Computed values

## alpha-quartz SiO<sub>2</sub> (P3<sub>2</sub>21, no. 154), Au interstitial, charge 0, spin 1/2, about C1 symmetry, nucleus: O with 2 Si at 1.61 to 1.71 Å, 2.51 Å from the atom with the most spin
DD-PBE0 on HSE06 geometries results
remark: this charge is never the stable one
isotropic ¹⁷O hyperfine coupling a: -97.6 MHz
axial ¹⁷O hyperfine coupling b (A∥ = a + 2b): -24.1 MHz
quadrupole coupling eQVzz/h of ¹⁷O: -4.91 MHz
net spin on the atom (in its Voronoi cell): 0.147 electrons

## monoclinic HfO<sub>2</sub> (P2<sub>1</sub>/c, no. 14), substitutional Fe on the Hf site, charge -1, spin 5/2, about C1 symmetry, nucleus: O with 3 Hf at 2.13 to 2.24 Å and 1 Fe at 2.17 Å, 2.17 Å from the atom with the most spin
r2SCAN on HSE06 geometries results
remark: in a test radical the isotropic part was over 25% off the all-electron value
isotropic ¹⁷O hyperfine coupling a: -9.89 MHz
axial ¹⁷O hyperfine coupling b (A∥ = a + 2b): -2.33 MHz

## alpha-Al2O3 (R-3c), interstitial O next to interstitial O, charge +1, spin 1/2, about C1 symmetry, nucleus: O with 1 O at 1.33 Å and 1 Al at 1.77 Å, part of the defect and with the most spin
PBEsol on HSE06 geometries results
isotropic ¹⁷O hyperfine coupling a: -20.6 MHz
axial ¹⁷O hyperfine coupling b (A∥ = a + 2b): -82.5 MHz
quadrupole coupling eQVzz/h of ¹⁷O: 13.0 MHz
net spin on the atom (in its Voronoi cell): 0.448 electrons